Computed values

Task: estimate the PBE+SOC result for PbSnSSe (R3m, No. 160) (remark: doubtful: it includes the strain energy of another functional's geometry).
Answer: formation energy from the elements -0.45 eV atom⁻¹

Q: What does vdW-DF-C09 give for In2GaAlSb4 (Cm)?
A: The atomic volume is 32.4 Å³ per atom.

Task: estimate the LDA result for the (100) face of W2Co2BAs (Pmn2_1, No. 31) (6.8 Å thin film).
Answer: work function φ 5.02 eV

Q: What does PBE+D3(BJ) give for InGaSb2 (R3m) (remark: doubtful)?
A: The electronic density of states near the Fermi level (within about 0.4 eV) is 0.053 states/eV per atom.

Task: estimate the MACE-MPA-0+D3(BJ) (machine-learned potential) result for a neutral Se-site vacancy (site 4 of 4) in MoSSe (P3m1, No. 156) (36-atom cell, chemical potentials of the pure elements).
Answer: defect formation energy 2.62 eV

Task: estimate the LDA result for LaGe2NbO8 (I-4m2, No. 119).
Answer: bulk modulus K 188 GPa

Task: estimate the LDA result for a Bi atom occupying a Pb lattice site in a sheet of PbI2 (lead iodide) (substituted fraction x = 1/12).
Answer: work function φ 3.89 eV

Q: What does PBE give for the (11-20) face of Ga3Al2Sb5 (R3m, No. 160) (4.4 Å thin film)?
A: The mean distance to the closest neighbouring atom is 2.641 Å, the vertical distance between the film's topmost and bottommost nuclei is 2.789 Å and the shortest interatomic distance d_min is 2.638 Å.

Task: estimate the LAK result for a neutral Mo-site vacancy in TaMoN2 (P-3m1, No. 164) (36-site supercell).
Answer: electronic density of states near the Fermi level (within about 0.4 eV) 0.306 states/eV per atom

Task: estimate the SevenNet-0 (machine-learned potential) result for Na8HfO6 (R-3, No. 148).
Answer: c44 42.06 GPa, maximum phonon frequency at Γ (simulation cell) 561.1 cm⁻¹, polycrystalline Poisson's ratio ν (Hill average) 0.306, polycrystalline longitudinal sound velocity 5.028 km s⁻¹, polycrystalline transverse sound velocity 2.657 km s⁻¹ and θD^el 374.7 K

Task: estimate the PET-OMat-S (machine-learned potential) result for a neutral Bi-site vacancy in KBiF6 (potassium hexafluorobismuthate) (Ia-3, No. 206) (32-atom cell, chemical potentials of the pure elements).
Answer: defect formation energy 14.54 eV

Task: estimate the PBE result for the (11-20) face of IrPd (R-3m, No. 166) (9.5 Å thin film).
Answer: electronic density of states near the Fermi level (within about 0.2 eV) 1.601 states/eV per atom

Q: What does HSE03 give for a Sn atom occupying an As lattice site in KHgAs (P6_3/mmc, No. 194) (5.56% Sn doping)?
A: The largest on-site spin moment is 0.084 μB.

Task: estimate the PBE result for 3C-germanium carbide.
Answer: theoretical density 5.749 g/cm3, mean distance to the closest neighbouring atom 1.995 Å, average nearest-neighbor distance around C (CN = 4) 1.995 Å and average nearest-neighbor distance around Ge (CN = 4) 1.995 Å

Task: estimate the PET-OMat-S (machine-learned potential) result for GaAlNAs (P3m1, No. 156).
Answer: formation energy from the elements -0.35 eV atom⁻¹

Q: What does PBEsol+D3 give for the (100) face of CdHgTe2 (Pmn2_1, No. 31) (6.9 Å thin film)?
A: The VBM depth below vacuum is 5.20 eV.